At the DFT (r2SCAN) level, intermetallic Ta$_{8}$Nb$_{2}$Au (C2/m) shows a mean Bader charge (Ta) of 0.14 e, a mean Bader charge (Nb) of 0.19 e and a mean Bader charge (Au) of -1.51 e.

At the r²SCAN+U+rVV10 level, mercury cobalt bromide (HgCoBr$_{4}$) (P$\bar{4}$2c) shows a mean Bader charge (Hg) of 0.70 e, a mean Bader charge (Co) of 1.09 e and a mean Bader charge (Br) of -0.45 e.

At the DFT (r2SCAN) level, CsRuTeO6 (Imma) shows a mean Bader charge (Cs) of 0.92 e, a mean Bader charge (Ru) of 2.22 e, a mean Bader charge (Te) of 3.46 e and a mean Bader charge (O) of -1.10 e.

At the DFT (r2SCAN) level, Mg3Pt12In (P4/mmm) shows a mean Bader charge (Mg) of 1.66 e, a mean Bader charge (Pt) of -0.51 e and a mean Bader charge (In) of 1.14 e.

At the DFT (r2SCAN) level, intermetallic Ga$_{4}$Al$_{5}$ (Cmmm) shows a mean Bader charge (Ga) of -0.49 e and a mean Bader charge (Al) of 0.39 e.

At the DFT (r2SCAN) level, LiHF2 (R-3m) shows a mean Bader charge (Li) of 0.92 e, a mean Bader charge (H) of 0.74 e and a mean Bader charge (F) of -0.83 e.

At the DFT (r2SCAN) level, intermetallic Y$_{4}$MgPdZn$_{2}$ (R$\bar{3}$m) shows a mean Bader charge (Y) of 1.42 e, a mean Bader charge (Mg) of 0.53 e, a mean Bader charge (Pd) of -2.15 e and a mean Bader charge (Zn) of -2.04 e.

According to DFT (r2SCAN), La3RuGa2 (Pnma) has a mean Bader charge (La) of 1.16 e, a mean Bader charge (Ru) of -1.32 e and a mean Bader charge (Ga) of -1.08 e.

According to r²SCAN+rVV10, NpPo (R-3m) has a mean Bader charge (Np) of 1.32 e and a mean Bader charge (Po) of -1.32 e.

At the r²SCAN+rVV10 level, zirconium niobium telluride (Zr$_{2}$NbTe$_{4}$) (C2/m) shows a mean Bader charge (Zr) of 1.53 e, a mean Bader charge (Nb) of 1.04 e and a mean Bader charge (Te) of -1.03 e.

At the DFT (r2SCAN) level, scandium hafnium zirconium arsenide (ScHfZr$_{2}$As$_{4}$) (P2/m) shows a mean Bader charge (Sc) of 1.62 e, a mean Bader charge (Hf) of 1.78 e, a mean Bader charge (Zr) of 1.68 e and a mean Bader charge (As) of -1.69 e.

According to DFT (r2SCAN), intermetallic Ca$_{4}$PtAgAu$_{2}$ (R$\bar{3}$m) has a mean Bader charge (Ca) of 1.37 e, a mean Bader charge (Pt) of -1.74 e, a mean Bader charge (Ag) of -0.93 e and a mean Bader charge (Au) of -1.41 e.

At the DFT (r2SCAN) level, In2MoTeO8 (Cmmm) shows a mean Bader charge (In) of 2.04 e, a mean Bader charge (Mo) of 2.58 e, a mean Bader charge (Te) of 2.88 e and a mean Bader charge (O) of -1.19 e.

According to DFT (r2SCAN), Sr2Ca3Pt2 (C2/m) has a mean Bader charge (Sr) of 1.13 e, a mean Bader charge (Ca) of 0.96 e and a mean Bader charge (Pt) of -2.57 e.

At the r²SCAN+rVV10 level, barium yttrium aluminum sulfide (Ba$_{2}$YAlS$_{5}$) (Cmc2$_{1}$) shows a mean Bader charge (Ba) of 1.49 e, a mean Bader charge (Y) of 2.01 e, a mean Bader charge (Al) of 2.32 e and a mean Bader charge (S) of -1.46 e.

According to r²SCAN+U+rVV10, MgCoO$_{2}$H$_{2}$Cl$_{2}$ (P3m1) has a mean Bader charge (Mg) of 1.76 e, a mean Bader charge (Co) of 1.37 e, a mean Bader charge (O) of -1.38 e, a mean Bader charge (H) of 0.59 e and a mean Bader charge (Cl) of -0.78 e.

At the r²SCAN+rVV10 level, C$_{7}$H$_{7}$BO$_{3}$ (C2/c) shows a mean Bader charge (C) of 0.02 e, a mean Bader charge (H) of 0.23 e, a mean Bader charge (B) of 2.30 e and a mean Bader charge (O) of -1.37 e.

According to DFT (r2SCAN), intermetallic Pd$_{8}$Ag$_{2}$Al (C2/m) has a mean Bader charge (Pd) of -0.26 e, a mean Bader charge (Ag) of 0.12 e and a mean Bader charge (Al) of 1.82 e.

At the DFT (r2SCAN) level, iridium silicide (Ir$_{3}$Si$_{7}$) (Im$\bar{3}$m) shows a mean Bader charge (Ir) of -2.15 e and a mean Bader charge (Si) of 0.92 e.

At the r²SCAN+rVV10 level, BiSb (R-3m) shows a mean Bader charge (Bi) of 0.08 e and a mean Bader charge (Sb) of -0.08 e.

According to DFT (r2SCAN), intermetallic La$_{5}$Mg$_{2}$Al (I4/mmm) has a mean Bader charge (La) of 0.49 e, a mean Bader charge (Mg) of -0.41 e and a mean Bader charge (Al) of -1.62 e.

At the r²SCAN+rVV10 level, LaNaSeS (R3m) shows a mean Bader charge (Na) of 0.86 e, a mean Bader charge (La) of 1.88 e, a mean Bader charge (Se) of -1.35 e and a mean Bader charge (S) of -1.39 e.

According to DFT (r2SCAN), magnesium chromium vanadium sulfide (MgCr$_{2}$V$_{2}$S$_{8}$) (Imm2) has a mean Bader charge (Mg) of 1.67 e, a mean Bader charge (Cr) of 1.41 e, a mean Bader charge (V) of 1.61 e and a mean Bader charge (S) of -0.96 e.

At the DFT (r2SCAN) level, LaVO4 (I41/a) shows a mean Bader charge (La) of 2.28 e, a mean Bader charge (V) of 2.29 e and a mean Bader charge (O) of -1.14 e.